Computed values

We ran DFT (LDA) on Sn2ZnS2Se [Cm, No. 8] and found that its ⟨d⟩ from the Sn site to its 4 NNs is 2.817 angstrom. When ordered HgS0.5Se0.5 [P3m1, No. 156] is calculated with PET-OMat-S (machine-learned potential) (remark: without LO-TO splitting), the maximum zone-center phonon frequency (no LO-TO splitting) is 250 1/cm. When ordered InP0.5As0.5 [R-3m, No. 166] is calculated with DFT-PBEsol, the lowest zone-centre optic mode frequency (negative when imaginary) is 97.54 1/cm. We ran WC on NaLiIr2O4 [P2/m] (+2.4% biaxial strain in the (010) plane) and found that its electron effective mass m* is 1.00 m_e. We ran DFT-PBEsol on Sr2ZrSnS6 [P-3m1] (at 4.5 GPa) (remark: doubtful: the gap is so narrow that the bands may be crossed or inverted) and found that its calculated bandgap energy is 0.09 eV. In the lab, Bi2Se3 (R-3m) shows a Young's modulus of 110.2 GPa (Se-deficient, Bi-rich, c-axis-oriented film on InP(111), nanoindentation). When α-bismuth triselenide is calculated with PBE+D3(BJ), the G_VRH is 24.18 GPa, the isotropic Young's modulus in the Voigt–Reuss–Hill (VRH) scheme is 60.11 GPa, the C11 is 86.91 GPa, the C12 is 23.50 GPa and the C13 is 25.02 GPa. When CaZnO2 (calcium zinc oxide) [Cmmm, No. 65] is calculated with hybrid DFT (HSE06), the calculated smallest direct gap is 3.467 eV. When KLi6BiO6 (potassium lithium bismuth oxide) [R-3m, No. 166] (under uniaxial strain of +1.5% in the [1-100] direction) is calculated with PBE+D4, the hole effective mass (harmonic mean over directions) is 1.795 m_e, the strain energy is 0.760 meV/atom and the σ_uniaxial (tensile > 0) is 1.505 GPa.